DFT results

1. ZnSiN2 (zinc silicon nitride) (R3m), -1.6% equibiaxial strain in (0001): PBE0@PBE calculated smallest direct gap 2.836 eV
2. Ag6STeBr2 (C2), at the lattice parameters of Ag6STeI2: HSE06@PBE calculated smallest direct gap 1.296 eV
3. ordered Si0.25Ge0.75 (P-4m2): PBE calculated smallest direct gap 0.407 eV
4. ZnCd2S2Se (P3m1), ε_[11-20] = +3.6%, uniaxial: r2SCAN calculated smallest direct gap 1.372 eV
5. SnZnCdO4 (Pmma): HSEsol calculated smallest direct gap 1.989 eV
6. Ga5InP6 (Cm), -1.5% equibiaxial strain in (001): PBE calculated smallest direct gap 1.165 eV
7. ordered InTa0.5Nb0.5P2I2, ultrathin sheet, at the lattice parameters of In2TaNbP4Br4: PBE calculated smallest direct gap 0.295 eV
8. SnSSe, ultrathin sheet: HSE06@PBE calculated smallest direct gap 2.154 eV
9. Sr2SiCO6 (R32): HSE06@PBE calculated smallest direct gap 5.241 eV
10. HT-clinoenstatite magnesium metasilicate, +1.5% equibiaxial strain in (001): LAK calculated smallest direct gap 5.425 eV; vs experiment: unstrained MgSiO3 (enstatite, Pbca): band gap = 8.8 eV (300 K, normal-incidence specular reflectance)
11. NbS2Cl2 (C2/m), ε_[100] = -0.8%, uniaxial: HSE06@PBE calculated smallest direct gap 2.329 eV
12. rocksalt lithium chloride, +3% equibiaxial strain in (110): B3LYP+D3(BJ) calculated smallest direct gap 7.982 eV; vs experiment: unstrained LiCl (NaCl structure, Fm-3m): band gap = 9.5 eV (approximate value)
13. B2 rubidium chloride, -0.5% equibiaxial strain in (110): GW (G₀W₀@LDA) calculated smallest direct gap 7.849 eV; vs experiment: unstrained RbCl (NaCl type, Fm-3m): band gap = 8.2 eV
14. Zr2LaKO6 (P4/mmm): PBE calculated smallest direct gap 3.266 eV
15. ZrPbO2Se (P4mm): PBE0@PBE calculated smallest direct gap 3.917 eV
16. ordered Mg0.5Cd0.5Te (P3m1): PBE0@PBE calculated smallest direct gap 2.628 eV
17. SnGe (F-43m), at 4.5 GPa: r2SCAN (remark: doubtful: the gap is so narrow that the bands may be crossed or inverted) calculated smallest direct gap 0.142 eV
18. ordered Ge0.5Si0.5O2 (Pc), ε_[010] = +1%, uniaxial: HSE06@PBE calculated smallest direct gap 6.201 eV
19. cubic cesium lead tribromide, ε_[110] = -3%, uniaxial: LAK calculated smallest direct gap 2.311 eV
20. ordered ZnSi0.5Ge0.5N2 (Pc): B3LYP calculated smallest direct gap 4.679 eV
21. SnCdO2 (P2_1/m): r2SCAN calculated smallest direct gap 1.264 eV
22. In2GaAlAs4 (R3m): B3LYP calculated smallest direct gap 0.925 eV
23. GeS (germanium monosulfide), ultrathin sheet, -0.75% in-plane biaxial strain: PBE calculated smallest direct gap 1.861 eV
24. AlTaO4 (aluminium tantalate) (P-4m2), at the lattice parameters of ScTaO4: HSE06 calculated smallest direct gap 4.185 eV